First-principles data

DFT-PBEsol gives Mg2PdZn (space group P4/mmm) (-3% strain applied along the [110] axis) a calculated band gap of 0.00 eV.

PBE0@PBE predicts that SrCaHf2O6 (space group P4/mmm) has a calculated band gap of 6.29 eV.

GW (G0W0@PBE) predicts that ZrSnSSe3 (space group P3m1) (+2% biaxial strain in the (0001) plane) has a calculated band gap of 0.99 eV.

HSE06@PBE predicts that SnO (space group Pmn21) ((010) in-plane biaxial strain of -2.4%) has a calculated band gap of 2.18 eV. As measured, unstrained SnO (P4/nmm) has a band gap of 0.7 eV (indirect, approximate).

B3LYP gives NaCa2Ta3O10 (space group P4/mmm) a calculated band gap of 4.01 eV.

DFT-PBEsol gives NaCoF4 (space group Cmmm) ((001) in-plane biaxial strain of -1%) a calculated band gap of 0.42 eV.

hybrid DFT (HSE06) predicts that cubic PbZrO3 (space group Pm-3m) has a calculated band gap of 3.46 eV.

GW (G0W0@PBE) predicts that AlNbO4 (space group P-4m2) (external pressure of 8 GPa) has a calculated band gap of 3.58 eV.

DFT-PBE predicts that GeO2 (space group C2/c) has a calculated band gap of 3.38 eV. As measured, GeO2 (rutile, P42/mnm) has a band gap of 4.6 eV.

DFT-PBE gives ordered Sc0.25Al0.75N (space group P3m1) a calculated band gap of 3.06 eV.

GLLB-SC gives TiCl4 (space group P2/c) (same cell size and shape as HfCl4) a calculated band gap of 4.00 eV.

DFT-PBE predicts that ordered Hf0.5Zr0.5O2 (space group Pmmn) (+1.6% biaxial strain parallel to (001), zero out-of-plane strain) has a calculated band gap of 4.03 eV.

HSE06@PBE gives hexagonal InGaO3 (space group P63/mmc) (uniaxially strained by +1.5% along [0001], zero transverse strain) a calculated band gap of 3.02 eV. As measured, unstrained InGaO3 (β-Ga2O3 type, C2/m) has a band gap of 3.3 eV (approximate).

DFT (r2SCAN) gives InGaNAs (space group P3m1) (+1% biaxial strain parallel to (11-20), zero out-of-plane strain) a calculated band gap of 0.00 eV.

GW (G0W0@PBE) gives w-BN (space group P63mc) a calculated band gap of 6.72 eV. Measurements on BN (phase not stated) find a band gap of 6.4 eV (300 K, indirect).

DFT-PBE predicts that HfPtSe2Te2 (space group P2/m) (external pressure of 2 GPa) has a calculated band gap of 0.00 eV.

PBE0@PBE predicts that GeSi2O6 (space group C222) (+1.6% strain applied along the [001] axis) has a calculated band gap of 7.12 eV.

RPBE gives ordered Hf0.25Ti0.75O2 (space group Pm) ((001) in-plane biaxial strain of +1%) a calculated band gap of 2.90 eV.

r2SCANh predicts that Ga4PN3 (space group P-43m) (external pressure of 10 GPa) has a calculated band gap of 0.71 eV.

PBE0@PBE predicts that TlBiS2 (space group R-3m) has a calculated band gap of 1.41 eV. When it is measured, the band gap is 0.4 eV.

RPBE predicts that kotoite-type Mg3B2O6 has a calculated band gap of 5.65 eV.

DFT (r2SCAN) predicts that TiPtSi (space group F-43m) (same cell size and shape as TiNiSi) has a calculated band gap of 1.14 eV.

HSE06@PBE gives cubic ZrO2 a calculated band gap of 5.41 eV. Experimentally, it has a band gap of 5.8 eV (cubic fluorite, indirect).

optB88-vdW gives TiS (space group P63/mmc) a calculated band gap of 0.00 eV.

hybrid DFT (HSE06) gives Ge (space group P43212) a calculated band gap of 0.77 eV.

PBE+D3 gives In2GaAlO6 (space group R3) a calculated band gap of 1.90 eV.

B3LYP predicts that CsPbI3 (space group P4/mbm) (-1.5% biaxial strain in the (001) plane) has a calculated band gap of 2.34 eV.

DFT-PBE predicts that BaPbTiSnO6 (space group P42/mmc) (-2.4% strain applied along the [001] axis) has a calculated band gap of 2.71 eV.

PBE0@PBE predicts that Sn2SiGeO8 (space group Pmmm) ((001) in-plane biaxial strain of +2%) has a calculated band gap of 3.26 eV.

rVV10 predicts that GeZnO2 (space group P21/m) has a calculated band gap of 1.04 eV.

DFT-PBE predicts that Pt3PdGe4 (space group Pm) (-2% strain applied along the [010] axis) has a calculated band gap of 0.00 eV.

DFT-PBEsol gives beta-LiAl ((111) in-plane biaxial strain of -2%) a calculated band gap of 0.00 eV. In experiments on unstrained LiAl (NaTl type, Fd-3m), the band gap is 0 eV (metallic, no gap).